Calculated properties

Crystal, Symmetry, Functional, Pressure derivative of the highest mode frequency [cm-1/GPa], Grüneisen parameter of the highest-frequency mode, Minimum mode Grüneisen parameter for frequencies at or above 50 cm-1, Bulk modulus [GPa]
CaAg2Ge2, "I4/mmm, #139", r2SCAN, 6.3, 1.75, 1.75, 73
SrMo2O5(SeO3)2, "P-1, #2", r²SCAN+rVV10, 2.6, 0.08, -0.08, 33
TaO (tantalum(II) oxide), "Pm-3m, #221", r2SCAN, 4.8, 2.63, -0.54, 281
Cs3AlGe2O7, C2/c, r2SCAN, 4.9, 0.18, -0.11, 33